compound, symmetry, functional, remark, result
Mo3RbS3, P63/m, r²SCAN, -, ΔEf -0.96 eV per atom
K3HoO3, C2/m, HSE, 4f levels left out, computed minimum direct band gap 3.68 eV